KNaTaNbO6 (Pmmm) was studied in DFT-r2SCAN (remark: doubtful: the cell and its end members may not have kept one structure), where its alloy formation enthalpy from the P4/mmm parent compounds KNaNb2O6 and KNaTa2O6 equals 0.281 meV per atom.